DFT results

DFT-PBE gives a slab model of the (001) surface of zirconium monocarbide (ca. 9 Å thick, outermost zirconium exchanged for titanium) a work function Φ of 4.64 eV.
DFT-PBE predicts that cubic niobium(IV) carbide(001) (slab thickness = 8.9 Å) has a work function Φ of 3.55 eV. In the lab, NbC (Fm-3m) shows a work function of 3.8 eV.
DFT-PBE gives the (010) surface of Ni2GeSi (space group Pmc21) (11.5 Å film) a work function Φ of 4.33 eV.
DFT (LDA) gives the (001) face of gray tin (tin) (slab thickness 14.9 Å, H-passivated) (remark: doubtful) a work function Φ of 4.86 eV.
DFT-PBE predicts that D023 hafnium trialuminide(100) (slab thickness = 9.8 Å) has a work function Φ of 4.33 eV.
DFT (LDA) gives a slab model of the (100) surface of GePt2Si (ca. 7 Å thick, in the ordered crystal's own setting, outermost Ge sites occupied by Pb) a work function Φ of 4.64 eV.
DFT (LDA) predicts that the (0001) surface of C40 VSi2 (space group P6222) (8.4 Å film) (remark: doubtful) has a work function Φ of 4.57 eV. As measured, VSi2 (P6222) has a work function of 3.2 eV (298 K).
DFT-PBE predicts that Hf2N5NbTi2(010) (space group Imm2) (slab thickness = 6.6 Å) has a work function Φ of 2.60 eV.
PBE+D3(BJ) gives a sheet of TiOCl (space group Pmmn) (2 layers) a work function Φ of 5.15 eV.
rev-vdW-DF2 predicts that an ultrathin sheet of AsClFe2 (space group P4mm) (layer number N = 1) (remark: doubtful) has a work function Φ of 5.38 eV.
DFT-PBE gives C2HfTa(110) (space group P4/mmm) (slab thickness = 9.0 Å) a work function Φ of 3.44 eV.
DFT-PBEsol gives CdPtY(110) (space group I4mm) (slab thickness = 10.3 Å) a work function Φ of 3.84 eV.